Computed values

CCSD(T)//ωB97X-D3(BJ) gives gaseous PFBr2 (name: dibromofluorophosphine) (remark: not checked against measurements) an AIE of 9.79 eV, an adiabatic electron affinity (AEA) of 1.46 eV and a vertical detachment energy (VDE) of the anion of 3.72 eV.
CCSD(T)//ωB97X-D3(BJ) gives the gas-phase dissociation AlBr3(NCMe) → AlBr2(NCMe) + Br (NCMe: acetonitrile) (remark: not checked against measurements) an energy required to break the bond at T = 0 K of 4.54 eV.